Simulation summary

crystal; system; method; remark; result
Cu(111) (clean surface); "reaction Ru(EtCp)2 → C14H17Ru* + H* (by C-H scission; Ru(EtCp)2 = bis(ethylcyclopentadienyl)ruthenium) at a full inhibitor layer of 1,2-ethanedithiol (bound by ethanedithiol → C2H5S2* + ½ H2; 6.1 per nm²), surface cell area 1.48 nm², p = 10 Pa"; transition-state theory on rev-vdW-DF2//r²SCAN+rVV10; "not checked against measurements; a surface atom is drawn up, over an unknown barrier; from a constrained structure, not a true saddle; with estimated vibrations"; log10 of the rate constant from the adsorbed state in s⁻¹ at 250 °C -11.3
amorphous HfO2 with a surface F density of 6.7 nm⁻²; reaction Hf(MeCp)2Me(OMe) → Hf(MeCp)2(OMe)* + Me* (Hf(MeCp)2Me(OMe) = methoxo(methyl)bis(methylcyclopentadienyl)hafnium), surface cell area 1.19 nm², p = 10 Pa; transition-state theory on optB88-vdW//r²SCAN+rVV10; "r2SCAN+rVV10 missed its lab check on sticking probabilities; a lower path may exist; crowded by its periodic images; one patch of a glass that a learned potential made; the slab has a lower form"; log10 of the rate constant from the adsorbed state in s⁻¹ at 250 °C 4.6
bare Ru(0001); "reaction Ta(NtBu)(NMe2)3 → Ta(NtBu)(NMe2)2* + NMe2* (Ta(NtBu)(NMe2)3 = (tert-butylimido)tris(dimethylamido)tantalum) at a full inhibitor layer of butanethiol (bound by BuSH → C4H9S* + ½ H2; 5.7 per nm²), 1.57 nm² cell, gas at 10 Pa"; transition-state theory on rev-vdW-DF2//r²SCAN+rVV10; "not checked against measurements; a surface atom is drawn up, over an unknown barrier; from a constrained structure, not a true saddle; with estimated vibrations"; log10 of the rate constant from the adsorbed state in s⁻¹ at 250 °C -62.4
a-WO3 surface (4.1 OH nm⁻²) representing the native oxide of tungsten; "reaction O-[C5H13O2Si]* + MoO2Cl2 → O-MoOCl2(O[C5H13O2Si])* at a full inhibitor layer of trimethoxy(propyl)silane (bound by Si(nPr)(OMe)3 + H* → SiC5H13O2* + CH4O; 2.0 per nm²), less one molecule per cell,, surface cell area 1.46 nm², p = 10 Pa"; transition-state theory on rev-vdW-DF2//r²SCAN+rVV10; "not checked against measurements; from a constrained structure, not a true saddle; one patch of a glass that a learned potential made; with estimated vibrations"; log10 of the rate constant from the adsorbed state in s⁻¹ at 400 °C -0.6
TiN(111), with a full layer of O in the places of the next N, and H on one O in three; reaction O-H* + Ru(C6H6)(chd) → O-Ru(chd)(C6H6·H)* (Ru(C6H6)(chd) = (benzene)(1,3-cyclohexadiene)ruthenium), 0.93 nm² cell, gas at 10 Pa; transition-state theory on rev-vdW-DF2//r²SCAN+rVV10; "this method missed its lab check on sticking probabilities; with estimated vibrations"; log10 of the rate constant from the adsorbed state in s⁻¹ at 250 °C -5.3
W(110) (clean surface); "reaction Ta(NtBu)(NMe2)3 → Ta(NtBu)(NMe2)2* + NMe2* (Ta(NtBu)(NMe2)3 = (tert-butylimido)tris(dimethylamido)tantalum) at a full inhibitor layer of aniline (bound by aniline → C6H6N* + ½ H2; 2.7 per nm²), surface cell area 1.48 nm², p = 10 Pa"; transition-state theory on optB88-vdW//r²SCAN+rVV10; "not checked against measurements; the inhibitors move aside, over an unknown barrier; with estimated vibrations"; log10 of the rate constant from the adsorbed state in s⁻¹ at 250 °C -6.6
amorphous Si3N4 with 4.3 NH2 and 4.3 NH per nm²; reaction N-H* + HfCp(NMe2)3 → N-Hf(NMe2)3* + CpH (HfCp(NMe2)3 = (cyclopentadienyl)tris(dimethylamido)hafnium), 1.16 nm² cell, gas at 10 Pa; transition-state theory on HSE06-D3(BJ)//r²SCAN+rVV10; "r2SCAN+rVV10 missed its lab check on sticking probabilities; a lower, reacted state exists; crowded by its periodic images; its edge-sharing tetrahedra may be unusually reactive; one patch of a glass that a learned potential made; the slab has a lower form; with estimated vibrations"; log10 of the rate constant from the adsorbed state in s⁻¹ at 250 °C -0.3
(0001) surface of wurtzite CoO bearing 5.7 bridging OH groups per square nanometre, representing cobalt native oxide; "reaction O-[C6H11]* + HfCl4 → O-HfCl3* + [C6H11]Cl at a full inhibitor layer of 3-hexyne (bound by hexyne + H* → C6H11*; 2.8 per nm²), surface cell area 1.40 nm², p = 10 Pa"; transition-state theory on rev-vdW-DF2//r²SCAN+rVV10; "not checked against measurements; from a constrained structure, not a true saddle; this method nearly closes the oxide's gap; with estimated vibrations"; log10 of the rate constant from the adsorbed state in s⁻¹ at 250 °C -16.2
amorphous SiO2 with 4.1 OH/nm²; "reaction O-H* + Mo(MeCp)(CO)2(NO) → O-Mo(CO)2(NO)* + MeCpH (Mo(MeCp)(CO)2(NO) = dicarbonyl(methylcyclopentadienyl)(nitrosyl)molybdenum) at a full inhibitor layer of (dimethylamino)trimethylsilane (bound by SiMe3(NMe2) + H* → SiC3H9* + C2H7N; 2.8 per nm²), surface cell area 1.45 nm², p = 10 Pa"; transition-state theory on HSE06-D3(BJ)//r²SCAN+rVV10; "not checked against measurements; a higher saddle may lie on the way; a structure isn't fully relaxed; from a constrained structure, not a true saddle; one patch of a glass that a learned potential made; the slab has a lower form; with estimated vibrations"; log10 of the rate constant from the adsorbed state in s⁻¹ at 250 °C -23.6
hydrogen-passivated Si0.5Ge0.5(100)-(2×1) surface with a single H on every dimer atom; reaction Ge-H* + MoO2Cl2 → Ge-MoO2Cl* + HCl, surface cell area 1.22 nm², p = 10 Pa; transition-state theory on HSE06-D3(BJ)//r²SCAN+rVV10; "r2SCAN+rVV10 missed its lab check on sticking probabilities; one random arrangement of the alloy; with estimated vibrations"; log10 of the rate constant from the adsorbed state in s⁻¹ at 250 °C 2.8
amorphous MoO3 with 4.1 OH per nm² (a model of molybdenum's native oxide), carrying the product of O-H* + Ru(tmm)(CO)3 → O-Ru(CO)3(tmm·H)*; reaction Ru(CO)3(tmm·H)* + H2 → RuH(CO)3(tmm·H)* + H* (with that H on an atom that held the fragment), surface cell area 1.46 nm², p = 10 Pa; transition-state theory on rev-vdW-DF2//r²SCAN+rVV10; "not checked against measurements; a lower path may exist; one patch of a glass that a learned potential made; the path was followed in a higher electronic state; with estimated vibrations"; log10 of the rate constant from the adsorbed state in s⁻¹ at 250 °C -7.3
a-Si2N2O with mixed termination (1.7 NH2 + 3.4 OH + 3.4 NH per nm²); reaction N-H* + Ru(PhEt)(Et-chd) → N-Ru(Et-chd)(PhEt·H)* (Ru(PhEt)(Et-chd) = (1-ethyl-1,4-cyclohexadiene)(ethylbenzene)ruthenium), surface cell area 1.18 nm², p = 10 Pa; transition-state theory on rev-vdW-DF2//r²SCAN+rVV10; "this method missed its lab check on sticking probabilities; a lower path may exist; crowded by its periodic images; its edge-sharing tetrahedra may be unusually reactive; one patch of a glass that a learned potential made; the slab has a lower form; with estimated vibrations"; log10 of the rate constant from the adsorbed state in s⁻¹ at 250 °C -6.7